First-principles data

When lithium at an interstitial site in zincblende boron monophosphide (space group F-43m, No. 216) (chemical potentials referenced to the elemental phases) is calculated with r2SCAN with HSE06 band edges (remark: a lower state may be missing; not checked against measurements), the energy of defect formation with the Fermi level at the gap centre is 1.17 eV and the preferred defect charge q with the electron chemical potential at mid-gap is 1 e. When indium diffusing interstitially in wurtzite zinc monoxide (path: the lowest for long-range travel within one plane, charge +3) is calculated with PBEsol (remark: depends on the cell's size; not checked against measurements), the ΔP_min, lowest principal value of the transition-state elastic dipole tensor less the orientational average of the ground-state one (P > 0 for expansion) is -2.5 eV, the second-largest eigenvalue of the migration dipole tensor P_sad − ⟨Pgs⟩, ground state averaged over its orientations, positive sign for dilation is -0.5 eV and the ΔP_max, largest principal elastic dipole of the transition state after subtracting the orientation-averaged ground-state dipole (positive for dilatation of the crystal) is 2.8 eV. We ran r²SCAN on Al at the coincidence interface of Mo(110) with Ru(0001) (most stable site, one solute atom per 1.05 nm², matched at 15:16 surface cells, rotated by 24.7°, Ru strained by 3% and 0.9%) (remark: an idealized interface, with no sites tried inside the Ru) and found that its shortest Al-Ru distance from the solute is 2.52 Å, its shortest Al-Mo distance from the solute is 2.70 Å, its Bader charge of the Al solute is 1.33 e and its Al solute Voronoi volume is 15.7 Å3. When neodymium-doped wurtzite AlN (25% of cation sites) (zero external stress, single Al36Nd12N48 SQS cell, concerted ferroelectric switching via layered hexagonal geometry) is calculated with r2SCAN+rVV10 (remark: not checked against measurements), the barrier height for polarization switching is 318.9 meV per formula unit, the end-point energy difference of the switching path (final minus initial) at fixed dopant arrangement is 15.9 meV per formula unit and the ferroelectric polarization Ps along c, half of the total reversal 2P_s is 115.1 μC/cm2.